First-principles data

r²SCAN predicts that Ca10(AsO4)6S (P-3, no. 147) has a volume of 13.9 Å³/atom.

r²SCAN gives Dy2Pd2In (P4/mbm, no. 127) an interband ε2 (0.5 eV) of 73, an interband ε2 (0.75 eV) of 69, an interband ε2 (1 eV) of 37, an interband ε2 (1.25 eV) of 23, an interband ε2 (1.5 eV) of 16 and an interband ε2 (2 eV) of 14.